rev-vdW-DF2//r²SCAN+rVV10 gives the reaction O-H* + GaMe3 → O-GaMe2* + CH4 (GaMe3 = trimethylgallium) at a full inhibitor layer of aniline (bound by aniline + OH* → C6H6N* + H2O; 4.2 per nm²) on a-HfO2 with a surface OH coverage of 6.7 per nm² (1.19 nm² cell) (remark: not checked against measurements; one patch of a glass that a learned potential made) an apparent activation energy relative to the separated reactants of 1.02 eV, an activation barrier relative to the adsorbed state of 1.48 eV, a TS energy on the inhibited surface relative to that on the uninhibited surface, each at its best site of 1.45 eV, a reaction energy from the separated reactants to the adsorbed products of -0.88 eV and a ΔE, separated reactants → separated products of -0.76 eV. transition-state theory on rev-vdW-DF2//r²SCAN+rVV10 gives the reaction CH3O3S* → CH3O2S* + O* at a full inhibitor layer of methanesulfonic acid (bound by MeSO3H → CH3SO3* + ½ H2; 5.6 per nm²) on clean (100) surface of TiN (1.78 nm² cell) (remark: r2SCAN+rVV10 missed its lab check on layers' densities and losses; faster ways of decomposing weren't searched; the product can fall back, so it assumes a further step that takes 1 s; the products may lie far above their lowest places; with estimated vibrations) a log10(net TOF / s⁻¹) at 150 °C, without competing reactions of -17.1, a log10(net TOF / s⁻¹) at 250 °C, without competing reactions of -13.8, a log10(net TOF / s⁻¹) at 350 °C, without competing reactions of -11.5 and a log10(net TOF / s⁻¹) at 450 °C, without competing reactions of -9.9.